{"compound": "Im-3m Nb(100) on P-4m2 CdZnTe2(100) [zincblende (110)], fit 3", "method": "r2SCAN+rVV10 with HSE06 band edges", "remark": "this method failed a lab check: a barrier's change between two metals on one substrate", "electron barrier height [eV]": 0.381, "hole barrier height [eV]": 1.15}
{"compound": "HoN(100)/LiNbO2(0001) heterostructure", "method": "r2SCAN+rVV10 with HSE06 band edges", "remark": "4f levels left out", "valence band offset Ev(film) − Ev(substrate) [eV]": -1.01, "conduction band offset Ec(film) − Ec(substrate) [eV]": -2.54}
{"compound": "PtF4(100)/PbClF(001) heterostructure", "method": "r2SCAN+rVV10 with HSE06 band edges", "valence band offset Ev(film) − Ev(substrate) [eV]": -0.900, "conduction band offset Ec(film) − Ec(substrate) [eV]": -1.88}
{"compound": "NaHoS2(0001)/AgCuS(100) heterostructure, lattice match 3", "method": "r2SCAN+rVV10 with HSE06 band edges", "remark": "4f levels left out", "valence band offset Ev(film) − Ev(substrate) [eV]": -0.620, "conduction band offset Ec(film) − Ec(substrate) [eV]": 1.36}
{"compound": "La3Mg/a-SiO2 gate stack", "method": "r²SCAN", "remark": "a learned potential made the glass", "EWF [eV]": 3.23, "work function Φ of the detached electrode [eV]": 2.81}
{"compound": "ScPO4(110)/Ta2O5(100) heterostructure", "method": "r2SCAN+rVV10 with HSE06 band edges", "valence band offset Ev(film) − Ev(substrate) [eV]": -0.309, "conduction band offset Ec(film) − Ec(substrate) [eV]": 1.71}
{"compound": "I4/mmm Sr3Ti2O7(001) on Fm-3m KCl(100)", "method": "r2SCAN+rVV10", "ideal work of separation [J m⁻²]": 0.300, "shortest interfacial contact distance [Å]": 2.72, "interface dipole potential [eV]": 0.0523}
{"compound": "GaN/In0.1875Ga0.8125N heterojunction grown on ZnO(0001)", "method": "HSE06 + spin-orbit coupling", "conduction band offset Ec(second layer) − Ec(first layer) [eV]": -0.457, "calculated energy gap of the first layer [eV]": 3.04}